{"formula": "Ba4Bi2O", "sg": "I4mm, no. 107", "xc": "r2SCAN+rVV10", "density [g/cm³]": 6.29, "energy above competing phases [meV/atom]": -60, "cohesive energy [eV/atom]": 4.14}
{"formula": "Mg3NiO4", "sg": "I4/mmm, no. 139", "xc": "PBEsol", "net moment [μB per atom]": 0.0}
{"formula": "CdGeAs2 (cadmium germanium arsenide)", "sg": "P-4m2, no. 115", "xc": "r2SCAN+rVV10", "energy of formation [eV per atom]": -0.1, "experimental value": "CdGeAs2 (I-42d): formation enthalpy -64.8 kJ/mol, or -0.168 eV/atom"}
{"formula": "Li2CuVO4", "sg": "Pna21, no. 33", "xc": "r2SCANh", "energy of formation [eV per atom]": -2.2}